Calculated properties

Calculations on the reactant complex of the gas-phase ligand exchange Rh(CH2CHCH2)(CO)2 + AlCl3 → RhCl(CO)2 + Al(CH2CHCH2)Cl2 (singlet) with ωB97M-V//ωB97X-D3(BJ) (remark: not checked against measurements) yield a 298 K enthalpy referenced to the isolated reactants of -107.2 kJ mol⁻¹.
With ωB97M-V//ωB97X-D3(BJ), we obtain for the post-reaction complex of the silylation WOF4 + SiH4 → WO(SiH3)F3 + HF in the gas phase (calculated as a singlet) (remark: not checked against measurements) a 298 K enthalpy referenced to the isolated reactants of 97.9 kJ mol⁻¹.
With ωB97M-V//ωB97X-D3(BJ), we obtain for the product complex of the gas-phase ligand exchange IrCp(CO)2 + Al(CH3)3 → Ir(CH3)(CO)2 + Al(CH3)2Cp (calculated as a singlet) (remark: not checked against measurements) a 298 K enthalpy referenced to the isolated reactants of -2.7 kJ mol⁻¹.
With ωB97M-V//ωB97X-D3(BJ), we obtain for the prereaction complex for gas-phase formation of Al(NH2NH)(C2H5)2 and C2H6 from Al(C2H5)3 and N2H4 by protonolysis (calculated as a singlet) (remark: not checked against measurements) a 298 K enthalpy referenced to the isolated reactants of -106.4 kJ mol⁻¹.